First-principles data

According to r²SCAN, a (20$\bar{1}$)-oriented Pt$_4$Y$_3$Ge$_6$ surface (P2$_1$/m, No. 11) has a vacuum work function of 4.1 eV. According to r2SCAN+rVV10, a (10$\bar{1}$)-oriented Y$_3$Sr$_2$Te$_6$ surface (C2/m, No. 12) has a vacuum work function of 3.1 eV. According to r²SCAN, a (114)-oriented Fe$_7$Ge surface (I4/mmm, No. 139) has a vacuum work function of 4.7 eV. According to r²SCAN, a (114)-oriented MnRbTe$_2$ surface (I$\bar{4}$m2, No. 119) has a vacuum work function of 4.2 eV. At the r2SCAN+rVV10 level, the (100) surface of TiFeSb (F-43m) shows a vacuum work function of 3.4 eV. At the r²SCAN level, a (211)-oriented Pd$_2$CaAs surface (Pnma, No. 62) shows a vacuum work function of 3.8 eV. At the r²SCAN level, the (012) surface of CaCu10Zn2 (Fmmm) shows a vacuum work function of 4.1 eV. According to r²SCAN, a (100)-oriented Zn$_{10}$Fe$_3$ surface (Fmm2, No. 42) has a vacuum work function of 4.5 eV. At the r²SCAN level, a (11$\bar{2}$3)-oriented Ta$_5$N$_6$ surface (P6$_3$/mcm, No. 193) shows a vacuum work function of 3.8 eV. According to r²SCAN, the (301) surface of Nb2Co (I4/mcm) (no spin) has a vacuum work function of 3.9 eV. According to r²SCAN, a (111)-oriented FeTaAs surface (Pnma, No. 62) has a vacuum work function of 4.3 eV. According to r²SCAN, a (210)-oriented CaGeN surface (P4/nmm, No. 129) has a vacuum work function of 3.0 eV. According to r²SCAN, the (20-1) surface of Ag2Au2In (C2/c) has a vacuum work function of 4.6 eV. At the r²SCAN level, the (110) surface of ScHf2Ga3 (Amm2) shows a vacuum work function of 4.5 eV. At the r2SCAN+rVV10 level, a (10$\bar{1}$)-oriented Y$_6$C$_2$N surface (C2/m, No. 12) shows a vacuum work function of 3.3 eV. According to r²SCAN, a (211)-oriented Zn$_2$Mo$_3$N surface (P4$_1$32, No. 213) has a vacuum work function of 4.1 eV.